- Pt5ZnAs (P4/mmm), P substituting for As, 1 in 4: r2SCAN+rVV10 density of states within about 0.4 eV of the Fermi level 0.423 states/eV per atom
- PtAg3 (Pm-3m): DFT-PBEsol density of states within about 0.4 eV of the Fermi level 0.349 states/eV per atom
- LaOs2B2 (Fddd), Ga substituting for B, 1 in 12: DFT-PBEsol density of states within about 0.4 eV of the Fermi level 0.463 states/eV per atom
- ordered Nb2Se1.5S1.5 (Pm): DFT-PBEsol density of states within about 0.4 eV of the Fermi level 0.458 states/eV per atom, shear modulus (Hill average) 50.95 GPa, Young's modulus (Hill average) 129.1 GPa, Poisson's ratio (Hill average) 0.267, longitudinal speed of sound in a polycrystal 5.029 km/s, transverse speed of sound in a polycrystal 2.835 km/s
- Cr3Si-type Mo3Pt, Ga_Mo, 1 in every 24 substituted: DFT-HSE06 density of states within about 0.4 eV of the Fermi level 0.711 states/eV per atom
- Y3Au2Ga (P4/mmm): r2SCAN+D3(BJ) density of states within about 0.4 eV of the Fermi level 0.548 states/eV per atom
- orthorhombic tungsten diphosphide, Te_P (4-fold site), 1 in every 24 substituted: DFT-r2SCAN density of states within about 0.4 eV of the Fermi level 0.171 states/eV per atom
- Au3Cu (Pm-3m), Pt substituting for Au, 1 in 24: DFT-HSE06 density of states within about 0.4 eV of the Fermi level 0.216 states/eV per atom
- Hf3RhCoCuAl3 (P-6): DFT-PBEsol density of states within about 0.4 eV of the Fermi level 0.426 states/eV per atom
- Ca2Cu3ZnGa4 (P-4m2), neutral Ga_Cu (5-fold site), 30-site supercell: DFT-r2SCAN density of states within about 0.4 eV of the Fermi level 0.372 states/eV per atom
- NbMo3S4Se4 (Pmm2), Cl_S (next to 3 Mo), 1 in every 16 substituted: HSE06+D3(BJ) density of states within about 0.4 eV of the Fermi level 0.200 states/eV per atom
- Li4AgCu (Amm2): DFT-HSE06 density of states within about 0.4 eV of the Fermi level 0.292 states/eV per atom
- Ca2Zn2In (P4/mbm), Sn_In, 1 in every 6 substituted: DFT-r2SCAN density of states within about 0.4 eV of the Fermi level 0.549 states/eV per atom
- Sc3Rh2Al (P4/mmm): TASK density of states within about 0.4 eV of the Fermi level 0.410 states/eV per atom
- La2Cr2C3 (C2/m), neutral v_La, 28-site supercell: r2SCAN+SOC density of states within about 0.4 eV of the Fermi level 0.569 states/eV per atom
- Pd3Au7 (C2/m), neutral v_Pd (next to 12 Au), 30-site supercell: DFT-HSE06 density of states within about 0.4 eV of the Fermi level 0.259 states/eV per atom
- MnFe2Ni5 (C2/m), Co_Mn, 1 in every 4 substituted: DFT-r2SCAN density of states within about 0.4 eV of the Fermi level 0.584 states/eV per atom, spin polarisation near the Fermi level -49.52 %, net spin moment of the cell 51.16 μB, largest spin moment on one atom 3.660 μB
- SrCa2YSe4 (P2/m), neutral Y vacancy, 32-atom cell: DFT-HSE06 density of states within about 0.4 eV of the Fermi level 0.144 states/eV per atom
- ZrNbN2 (P63mc), neutral Zr_Nb, 32-site supercell: DFT-r2SCAN density of states within about 0.4 eV of the Fermi level 0.359 states/eV per atom
- Cr2Pd9Sb (P4/mmm), neutral v_Pd (site 1 of 4), 24-site supercell: HLE17 density of states within about 0.4 eV of the Fermi level 0.877 states/eV per atom, spin polarisation near the Fermi level 42.38 %, net spin moment of the cell 17.58 μB, largest spin moment on one atom 4.112 μB
- ordered Cs0.5K0.5PbBi (Cm): vdW-DF-cx density of states within about 0.4 eV of the Fermi level 0.161 states/eV per atom
- Hf4AuZnC2 (P-6m2): OFR2 density of states within about 0.4 eV of the Fermi level 0.588 states/eV per atom
- Tl2WCl4Br2 (C2/m), neutral v_Br, 36-site supercell: DFT (LDA) density of states within about 0.4 eV of the Fermi level 0.822 states/eV per atom
- PdAl3 (Pnma), Sn substituting for Al (9-fold site), 1 in 24: DFT-HSE06 density of states within about 0.4 eV of the Fermi level 0.219 states/eV per atom